Computed values

compound, symmetry, method, computed least direct gap [eV]
monoclinic cobalt hafnium oxide (CoHf2O5), Cc, r2SCAN+U, 3.76